First-principles data

α-quartz SiO2 (P3221), Te on O's site, net spin 1 μB at charge +3 and 2 μB at charge +2
functional: r2SCAN meta-GGA
remark: it has rearranged away from the named sites; a lower electronic state was found; an unsure charge correction; one charge would lose its carrier to a band; from an extrapolated curve; such barriers missed their lab check, and real ones can be far lower
hole capture barrier from Marcus theory (initial charge state +2): 0.61 eV